First-principles data

Crystal  Symmetry  Theory  Result
monoclinic Cs7Fe4Te8  Cc  r2SCAN+rVV10  VB1–VB2 splitting in the spin channel of the VBM 0.01 eV
Na2GaCrF8  Cmmm  r2SCAN+U  VB1–VB2 splitting in the spin channel of the VBM 0.00 eV; splitting between the highest spin-up and highest spin-down valence states 1.96 eV
monoclinic CrSn3Br2Cl6  C2/m  r2SCAN+U+rVV10  VB1–VB2 splitting in the spin channel of the VBM 0.66 eV
trigonal CsKPaF6  P-31c  r²SCAN  VB1–VB2 splitting in the spin channel of the VBM 0.00 eV
double perovskite Ca2MgIrO6  -  r²SCAN  VB1–VB2 splitting in the spin channel of the VBM 0.16 eV
triclinic CuFeCl5  P-1  r2SCAN+U+rVV10  VB1–VB2 splitting in the spin channel of the VBM 0.02 eV
monoclinic K2CeSnSe4  P2/m  r2SCAN+rVV10  VB1–VB2 splitting in the spin channel of the VBM 0.00 eV
trigonal YNiNpO6  P-31c  r2SCAN+U  VB1–VB2 splitting in the spin channel of the VBM 0.08 eV
monoclinic CrSn(SO4)2  C2/m  r2SCAN+U  VB1–VB2 splitting in the spin channel of the VBM 1.22 eV
orthorhombic Sr2HoCu2GaO7  Ima2  r²SCAN  VB1–VB2 splitting in the spin channel of the VBM 0.00 eV
orthorhombic CaCo(AsO4)(OH)  P212121  r2SCAN+U  VB1–VB2 splitting in the spin channel of the VBM 0.14 eV
monoclinic Na2Ca3PaS6  C2/m  r²SCAN  VB1–VB2 splitting in the spin channel of the VBM 2.23 eV; splitting between the highest spin-up and highest spin-down valence states 2.17 eV
monoclinic K2Li2NpTe4  C2/m  r2SCAN+rVV10  VB1–VB2 splitting in the spin channel of the VBM 0.07 eV
monoclinic PbFe2I8  C2/m  r2SCAN+U+rVV10  VB1–VB2 splitting in the spin channel of the VBM 0.00 eV
tetragonal Sr2MnMoO6  I4/m  r2SCAN+U  VB1–VB2 splitting in the spin channel of the VBM 0.00 eV
trigonal Rb3Zn2MnF9  P-3m1  r2SCAN+U  VB1–VB2 splitting in the spin channel of the VBM 0.11 eV
monoclinic KBaTiF6  C2/c  r2SCAN+U  VB1–VB2 splitting in the spin channel of the VBM 0.00 eV
tetragonal Ca3Mn2Si3O12  I41/a  r2SCAN+U  VB1–VB2 splitting in the spin channel of the VBM 0.00 eV
rhombohedral Zn2FeCr3O8  R-3m  r2SCAN+U  VB1–VB2 splitting in the spin channel of the VBM 0.08 eV
orthorhombic Nd3Ti4O12  Pnma  r2SCAN+U  VB1–VB2 splitting in the spin channel of the VBM 0.00 eV
monoclinic SrCrF5  C2/c  r2SCAN+U  VB1–VB2 splitting in the spin channel of the VBM 0.10 eV
monoclinic TlCeP2S7  P21/c  r2SCAN+rVV10  VB1–VB2 splitting in the spin channel of the VBM 0.00 eV; splitting between the highest spin-up and highest spin-down valence states 1.30 eV
monoclinic TlBi2PuO8  C2/m  r²SCAN  VB1–VB2 splitting in the spin channel of the VBM 0.24 eV
trigonal PaVSiO6  P312  r²SCAN  VB1–VB2 splitting in the spin channel of the VBM 0.00 eV